Simulation summary

## SrMnF6 in P-31c, #163
r²SCAN+U results
nearest neighbours (Mn–F): 1.81 Å
nearest neighbours (Sr–F): 2.45 Å

## KHg(BC3N3)(CN) in P2_1/c, #14
DFT (r2SCAN) results
nearest neighbours (C–N): 1.16 Å
nearest neighbours (B–C): 1.56 Å
nearest neighbours (Hg–C): 2.11 Å
nearest neighbours (K–N): 2.82 Å

## Y4AuC2Sb in P-6m2, #187
DFT (r2SCAN) results
nearest neighbours (Y–C): 2.51 Å
nearest neighbours (Y–Au): 3.01 Å
nearest neighbours (Y–Sb): 3.21 Å

## VNi4P16 in C2/c, #15
DFT (r2SCAN) results
nearest neighbours (P–P): 2.19 Å
nearest neighbours (Ni–P): 2.21 Å
nearest neighbours (V–P): 2.41 Å

## RuZn2Al in Immm, #71
DFT (r2SCAN) results
nearest neighbours (Ru–Al): 2.54 Å
nearest neighbours (Zn–Zn): 2.54 Å

## Y6BiP3Se2 in C2/m
DFT (r2SCAN) results
nearest neighbours (Y–P): 2.77 Å
nearest neighbours (Y–Se): 2.95 Å
nearest neighbours (Y–Bi): 3.04 Å

## Hf3Ag2In3 in Immm, #71
DFT (r2SCAN) results
nearest neighbours (Ag–In): 2.91 Å
nearest neighbours (Hf–Ag): 2.94 Å
nearest neighbours (Hf–Hf): 3.10 Å
nearest neighbours (Hf–In): 3.12 Å

## AgAu3In in P2_1/m, #11
DFT (r2SCAN) results
nearest neighbours (Au–In): 2.85 Å
nearest neighbours (Ag–Au): 2.87 Å

## Sc6IrPd5 in Cmmm, #65
DFT (r2SCAN) results
nearest neighbours (Sc–Ir): 2.80 Å
nearest neighbours (Sc–Pd): 2.82 Å

## Pd8Cu2Se in Immm, #71
DFT (r2SCAN) results
nearest neighbours (Pd–Se): 2.41 Å
nearest neighbours (Pd–Cu): 2.65 Å
nearest neighbours (Pd–Pd): 2.65 Å

## Na2MgGeCl6 in R3, #146
DFT (r2SCAN) results
nearest neighbours (Mg–Cl): 2.46 Å
nearest neighbours (Ge–Cl): 2.59 Å
nearest neighbours (Na–Cl): 2.73 Å

## SrPdAl in Pbcm
DFT (r2SCAN) results
nearest neighbours (Pd–Al): 2.59 Å
nearest neighbours (Sr–Pd): 3.08 Å